{"formula": "Cd2Zn3SSe4", "sg": "R3m, No. 160", "case": "under biaxial strain of -4.5% in the (11-20) plane, other dimensions fixed", "xc": "r2SCAN", "calculated E_g (direct) [eV]": 1.531}
{"formula": "Mg2CaBN3", "sg": "P63/mmc, No. 194", "case": "biaxially strained by -1.5% in the (0001) plane", "xc": "HSE06", "calculated E_g (direct) [eV]": 2.081, "ΔE vs. the undeformed cell [meV per atom]": 3.938, "⟨σ_∥⟩ (tension positive) [GPa]": -3.036}